| Formula | Space group | Functional | Density [g/cm³] | Energy above competing phases [meV/atom] | Cohesive energy [eV/atom] | States at Fermi level [per eV per atom] |
|---|---|---|---|---|---|---|
| orthorhombic Pd3 Sc1 Sn1 | No. 62 | r²SCAN | 9.50 | 2 | 4.73 | 0.42 |